{"formula": "clean Co(0001) surface", "case": "surface Co atom (bonded to 9 Co, and to Br and Hf of the adsorbate; 0.1 Å above the adsorbate-free surface's top heavy atom; one of 2 alike) beside intact adsorbed HfBr4, coverage 1.19 per nm²", "xc": "r2SCAN ΔSCF on r2SCAN+rVV10 geometries", "remark": "its lab check passed, but had no case like this; its calibration, in a metal, may not carry over; about the mean of a spin-split line", "Co 2p3/2 core-level binding energy (CLBE, Fermi-level reference, aligned to one measured peak) [eV]": 778.30}